Computed values

Calculations on Fe₅Pt₃ (space group #139) (constrained to the Fe₅Co₃ lattice) with r²SCAN yield a DOS within ~0.2 eV of EF of 0.948 states/eV per atom, a spin polarization near EF of -75.66 %, an elastic modulus C11 of 551.4 GPa, an elastic modulus C12 of 229.8 GPa, an elastic modulus C13 of 477.1 GPa and an elastic modulus C33 of 326.7 GPa.
Calculations on body-centered cubic Au with HSE06 yield a DOS within ~0.2 eV of EF of 0.232 states/eV per atom and an average band velocity magnitude at EF of 16.98 10⁵ m/s.
With LDA, we obtain for PdNi₃B₂ (space group #42) a DOS within ~0.2 eV of EF of 0.577 states/eV per atom.
Calculations on In₃AlN₃Sb (space group #6) (constrained to the Ga₃AlN₃Sb lattice) with r²SCAN yield a DOS within ~0.2 eV of EF of 0.208 states/eV per atom.
With LDA, we obtain for TaCoNiAl₅ (space group #25) a DOS within ~0.2 eV of EF of 0.473 states/eV per atom.
With r²SCAN, we obtain for MgScIr₄ (space group #216) (under uniaxial strain of -1% in the [111] direction) a DOS within ~0.2 eV of EF of 0.844 states/eV per atom, an E_strain of 1.517 meV atom⁻¹ and a longitudinal stress in uniaxial tension (+) or compression (−) of -2.987 GPa.
With PBEsol, we obtain for SmCo2P2 (space group I4/mmm) (-0.8% uniaxial strain along [001]) a DOS within ~0.2 eV of EF of 2.048 states/eV per atom, a spin polarization near EF of 78.44 %, a highest spin magnetic moment among all atomic sites of 5.297 μB, an E_strain of 0.238 meV atom⁻¹ and a longitudinal stress in uniaxial tension (+) or compression (−) of -0.898 GPa.
Calculations on Ta₂Mn₄GeSi (space group #123) (constrained to the V₂Mn₄GeSi lattice) with PBEsol+SOC yield a DOS within ~0.2 eV of EF of 0.830 states/eV per atom.